Simulation summary

Compound; Space group; Functional; Result
Li2HfN2; P-3m1; r²SCAN; "shortest Li–N bond length 2.07 Å; shortest Hf–N bond length 2.23 Å"
In(OH)3; R-3; r²SCAN; "shortest O–H bond length 0.98 Å; shortest In–O bond length 2.16 Å"
HfSi2; P6222; r²SCAN; "NN Si–Si separation 2.65 Å; shortest Hf–Si bond length 2.71 Å"
MnGa2Br4Cl4; C2/m; r²SCAN+U+rVV10; "shortest Ga–Cl bond length 2.23 Å; shortest Ga–Br bond length 2.28 Å; shortest Mn–Cl bond length 2.54 Å"
BiSnTe2; Cmcm; r²SCAN+rVV10; "shortest Sn–Te bond length 3.03 Å; shortest Bi–Te bond length 3.19 Å"
V5Ru2Ir; I4/mmm; r²SCAN; "shortest V–Ir bond length 2.59 Å; shortest V–Ru bond length 2.59 Å; NN V–V separation 2.59 Å"
Tl4PbCdO8; R3m; r²SCAN; "shortest Pb–O bond length 2.22 Å; shortest Cd–O bond length 2.25 Å; shortest Tl–O bond length 2.27 Å"
KTlMgBr4; P21/m; r²SCAN+rVV10; "shortest Mg–Br bond length 2.47 Å; shortest K–Br bond length 3.27 Å; shortest Tl–Br bond length 3.31 Å"
Sc3FeAg; P21/m; r²SCAN; "NN Fe–Fe separation 2.30 Å; shortest Sc–Fe bond length 2.71 Å; shortest Sc–Ag bond length 2.81 Å"
Sr2BiScO6; P21/c; r²SCAN; "shortest Bi–O bond length 2.10 Å; shortest Sc–O bond length 2.10 Å; shortest Sr–O bond length 2.52 Å"
La3Au8In3; Immm; r²SCAN; "NN Au–Au separation 2.72 Å; shortest Au–In bond length 2.75 Å; shortest La–Au bond length 3.24 Å"
Ca2ZnSn3; P63/mmc; r²SCAN; "shortest Zn–Sn bond length 2.62 Å; NN Sn–Sn separation 2.90 Å; shortest Ca–Sn bond length 3.25 Å"
CsRb2LaI6; R3; r²SCAN+rVV10; "shortest La–I bond length 3.18 Å; shortest Rb–I bond length 3.57 Å; shortest Cs–I bond length 3.69 Å"
SrSO4; Pnma; r²SCAN; "shortest S–O bond length 1.45 Å; shortest Sr–O bond length 2.45 Å"
LiTl2Os3O12; R-3m; r²SCAN; "shortest Os–O bond length 1.76 Å; shortest Li–O bond length 1.99 Å; shortest Tl–O bond length 2.93 Å"
Mn8Sn2B3; Pmmn; r²SCAN; "NN B–B separation 1.84 Å; shortest Mn–B bond length 2.17 Å; shortest Mn–Sn bond length 2.77 Å"
La2Co3; Cmce; r²SCAN; "NN Co–Co separation 2.40 Å; shortest La–Co bond length 2.94 Å"
Tb2Ti3Ge4; Pnma; r²SCAN; "shortest Ti–Ge bond length 2.59 Å; NN Ge–Ge separation 2.66 Å; shortest Tb–Ge bond length 2.85 Å"
V6MnAl; Pm-3; r²SCAN; "NN V–V separation 2.31 Å; shortest V–Mn bond length 2.64 Å; shortest V–Al bond length 2.66 Å"
C12H12Br2N4O3; P21; r²SCAN+rVV10; shortest C–Br bond length 1.86 Å
Ta2RhB2; P4/mbm; r²SCAN; "NN B–B separation 1.88 Å; shortest Rh–B bond length 2.32 Å; shortest Ta–B bond length 2.46 Å"
Li2SrCeCl8; P2/m; r²SCAN+rVV10; "shortest Li–Cl bond length 2.37 Å; shortest Ce–Cl bond length 2.57 Å; shortest Sr–Cl bond length 2.80 Å"
Nb4InGeC2; P-6m2; r²SCAN; "shortest Nb–C bond length 2.19 Å; shortest Nb–Ge bond length 2.71 Å; shortest Nb–In bond length 3.03 Å"
Sc4IrPd2; R-3m; r²SCAN; "shortest Sc–Pd bond length 2.79 Å; shortest Sc–Ir bond length 2.80 Å"
KCoIrS3; P21/m; r²SCAN; "shortest Co–S bond length 2.23 Å; shortest Ir–S bond length 2.37 Å; shortest K–S bond length 3.16 Å"
CsBiSeS; R3m; r²SCAN+rVV10; "shortest Bi–S bond length 2.87 Å; shortest Bi–Se bond length 2.95 Å; shortest Cs–S bond length 3.45 Å"
Sm2Zn17; P63/mmc; r²SCAN; "NN Zn–Zn separation 2.53 Å; shortest Sm–Zn bond length 3.06 Å"
Ba3Sc2Ge4O14; C2; r²SCAN; "shortest Ge–O bond length 1.71 Å; shortest Sc–O bond length 1.99 Å; shortest Ba–O bond length 2.50 Å"
K3Ce3ThSe8; R-3m; r²SCAN+rVV10; "shortest Th–Se bond length 2.92 Å; shortest Ce–Se bond length 2.98 Å; shortest K–Se bond length 3.32 Å"
BaScPuO6; P-31c; r²SCAN; "shortest Pu–O bond length 2.00 Å; shortest Sc–O bond length 2.11 Å; shortest Ba–O bond length 2.70 Å"
CaScH5; C2/c; r²SCAN; "shortest Sc–H bond length 1.99 Å; shortest Ca–H bond length 2.31 Å"
Ni3Cu; P63/mmc; r²SCAN; "NN Ni–Ni separation 2.45 Å; shortest Ni–Cu bond length 2.47 Å"